Calculated properties

## MgO (Fm-3m), fully relaxed (111)[11-2] shear deformation
r²SCAN results
elastic strain energy per atom at a shear strain of 1.4%: 0.7 meV atom⁻¹
elastic strain energy per atom at a shear strain of 3.5%: 4.5 meV atom⁻¹
elastic strain energy per atom at a shear strain of 7%: 17.9 meV atom⁻¹
elastic strain energy per atom at a shear strain of 10.5%: 40.2 meV atom⁻¹
elastic strain energy per atom at a shear strain of 14%: 70.9 meV atom⁻¹
elastic strain energy per atom at a shear strain of 17.5%: 109.1 meV atom⁻¹

## gaseous O3, name: ozone
CCSD(T)//ωB97X-D3(BJ) results
remark: not checked against measurements
electron affinity (vertical): 2.02 eV
vertical electron detachment energy of the anion: 2.46 eV